Calculated properties

crystal  space group  system  functional  result
tetragonal HfTi2Al4  I4/mmm  (101) slab, thickness t = 16.6 Å  SOGGA  γ_surf 2.04 J/m2
tetragonal CdHg2SeTe2  I-4m2  Cd-site vanadium, substitution level 1/5  HSEsol  computed E_LUMO − E_HOMO 0.078 eV; total spin magnetic moment of the cell 2.999 μ_B; maximum local spin moment 2.642 μ_B
monoclinic W3Si5C8  Cm  neutral W vacancy (site 3 of 3), 32 atoms per supercell  optB86b-vdW  average DOS within approximately ±0.4 eV of the Fermi level 0.182 states/eV per atom
monoclinic Hf8Zr3TiN4  C2/m  -  PET-MAD-S 1.6 (machine-learned potential)  mean atomic volume 17.2 Å3/atom